Formula  Symmetry  System  Functional  Remark  Result
Ba$_2$ZnH$_6$  P$\bar{3}$m1  -  DD-PBE0  -  calculated band gap 2.76 eV
RbZnSb  P63/mmc  -  GGA-PBEsol  -  bulk modulus 28 GPa
M'-type GdTaO$_4$  -  under biaxial strain of +1% in the (001) plane  GGA-PBEsol  -  largest spin moment on one atom 6.870 μB; energy relative to the unstrained cell 2.026 meV/atom; mean in-plane stress, positive in tension 2.559 GPa
TiNbO$_4$  I$\bar{4}$m2  -  r²SCAN  -  density of states within about 0.4 eV of the Fermi level 0.438 states/eV per atom; spin polarisation near the Fermi level 65.66 %; largest spin moment on one atom 0.442 μB
Hf$_2$InN  R3m  -  optB88-vdW  -  volume 16.9 Å³/atom
ordered AgGaS$_{1.5}$Te$_{0.5}$  C2  (001) biaxial strain, ε$_∥$ = +3%, ε$_⊥$ = 0  GGA-PBEsol  -  energy relative to the unstrained cell 16.33 meV/atom; mean in-plane stress, positive in tension 3.588 GPa
B$_4$P$_3$Sb  P3m1  [1$\bar{1}$00] axis strained uniaxially by +1%  HSE12s  -  volume 13.1 Å³/atom
Sr$_6$SeTe$_3$S$_2$  C2  -  PET-MAD-S 1.6 (machine-learned potential)  -  volume 32.9 Å³/atom
Mo2RuNi  Cmmm  -  GGA-PBEsol  -  bulk modulus 283 GPa
In2Al2AsBi3  P3m1  -  GGA-PBEsol  -  bulk modulus 43 GPa
ordered In$_{0.75}$Ga$_{0.25}$As$_{0.25}$Sb$_{0.75}$  R3m  -  GGA-PBEsol  -  bulk modulus 47 GPa
Cd5HgS6  P1  -  HSE06+D3(BJ)  -  calculated band gap 1.97 eV
Ti$_2$V$_2$Ir  I4/mmm  -  MACE-MPA-0 (machine-learned potential)  without LO-TO splitting  top optical phonon 304 cm-1
CdInPSe  R3m  -  r²SCAN  -  lattice constant a 4.230 Å; lattice constant c 21.05 Å; density 5.151 g/cm³; mean distance to the nearest neighbour 2.573 Å
LiAgAl$_2$S$_4$  I$\bar{4}$  -  GGA-PBEsol  -  mean electron mass 0.27 m_e
NaPSe$_3$  C2/m  -  HSE  -  calculated band gap 2.14 eV
Ti4AuCu  P4/mmm  -  HSE  -  density of states within about 0.2 eV of the Fermi level 0.311 states/eV per atom
BaAuZn3  I4mm  -  HISS  doubtful: it relaxed to a cell whose proportions differ from the given one's by over 8%  lowest optical phonon at the zone centre (negative if imaginary) 50.42 cm⁻¹
ScGe$_2$SbSe$_5$  Cm  -  HSE  without LO-TO splitting  top optical phonon 239 cm-1
CaPbCdO$_2$Br$_2$  Cm  -  SevenNet-l3i5 (machine-learned potential)  -  energy of formation -1.59 eV/atom
InGaTe  P3m1  [0001] axis strained uniaxially by +2%  PET-OMAD-S (machine-learned potential)  -  energy relative to the unstrained cell 0.850 meV/atom; uniaxial stress, positive in tension 0.495 GPa
Cs$_2$HgFBr$_3$  Immm  -  DFT-LDA  -  hole mass (harmonic mean over directions) 0.640 m_e
NiAs-type MgS  -  -  WC  -  calculated smallest direct gap 3.438 eV
Na$_2$SeI$_4$  I4/mmm  -  GGA-PBEsol  -  elastic constant C44 -0.16 GPa